DFT results

| compound | system | theory | remark | d(H···F/N) [Å] |
|---|---|---|---|---|
| β-Si3N4(0001) surface terminated with 6.0 NH2 and 6.0 NH per nm² | band of the symmetric N-H stretch of hydrogen-bonded NH2 bonded to Si (the higher in wavenumber of 2 such; 2 modes per cell) at the reacting site after the step N-MoF5* + NH3 → N-MoF4(NH2)* + HF (earlier: MoF6 binds at N-H and loses F as HF; one surface proton had also moved), cell area 1.5 nm² | r²SCAN+rVV10 | the product may have lower forms | 2.26 |